Lu2FeC4 [Ibam] by r2SCAN+rVV10 => shear modulus 77 GPa, Young's modulus 201 GPa
orthorhombic ScNiB$_{4}$ [Pbam, #55], (211) surface plane by DFT-r2SCAN (remark: on (211), next to B and Sc) => energy of H2S's fragments side by side in r2SCAN -2.39 eV
monoclinic Bi$_{4}$As$_{3}$Se [Pm, #6], (100) surface plane by r2SCAN+rVV10 => surface energy 0.40 J/m²
monoclinic barium bromosilicate [C2/c, #15] by r2SCAN+rVV10 => volume 26.7 Å³ per atom
tetragonal Ag$_{16}$Ga$_{7}$Al$_{8}$SbS$_{32}$ [I$\bar{4}$, #82] by r2SCANh => net moment 0.00 μB per atom
monoclinic Sc$_{5}$ZrN$_{4}$ [C2/m, #12] by r2SCAN+rVV10 => energy of formation -1.76 eV per atom
monoclinic Cd$_{2}$ZnTe$_{3}$ [Cc, #9] by HSE06 with spin-orbit coupling => band gap with spin-orbit coupling in HSE06 1.46 eV, spin splitting at the valence edge in HSE06 0.000 meV, linear coefficient of the valence edge's spin splitting in HSE06 0.04 eV Å, share of Rashba's pattern in the valence edge's spins in HSE06 0.00 %, spin splitting at the conduction edge in HSE06 0.000 meV, linear coefficient of the conduction edge's spin splitting in HSE06 0.01 eV Å
monoclinic La$_{2}$Ni$_{5}$B$_{4}$ [C2/m, #12] by DFT-r2SCAN => density 7.34 g/cm³, energy above competing phases 3 meV/atom, cohesive energy 5.56 eV/atom, states at Fermi level 0.42 per eV per atom
BaPm2F8 [C2/m] by r2SCAN+rVV10 (remark: 4f moments left out) => net moment 0.00 μB per atom
orthorhombic Al$_{2}$SnO$_{5}$ [Cmcm, #63], Mg in an interstitial position (Mg$_\text{i}$) by the study of a defect (r2SCAN, against HSE06's band edges, with one trapped carrier's self-interaction removed) => defect's formation energy in mid-gap, under the growth that favours it 0.36 eV, interstitial's formation energy in mid-gap, from its element -3.08 eV
ScTi3N4 [Cmmm], (201) surface by DFT-r2SCAN => surface energy 1.46 J/m²
tetragonal Be$_{4}$Te$_{3}$Se [P$\bar{4}$m2, #115] by DD-RSH-CAM with spin-orbit coupling => calculated band gap 2.62 eV
orthorhombic BaAg$_{2}$Te$_{2}$ [Pnma, #62] by DFT-HSE06 => calculated least direct gap 1.46 eV, calculated band gap with spin-orbit coupling 1.29 eV
tetragonal Cs$_{2}$ZnF$_{4}$ [I4/mmm, #139] by r2SCAN+rVV10 => shear modulus 17 GPa, Young's modulus 45 GPa
orthorhombic chromium uranate [Pbcn, #60] by r2SCAN+U => shear modulus 74 GPa, Young's modulus 196 GPa
hexagonal Y$_{3}$Pd$_{2}$Au$_{3}$ [P$\bar{6}$2m, #189] by DFT-r2SCAN => shear modulus 34 GPa, Young's modulus 91 GPa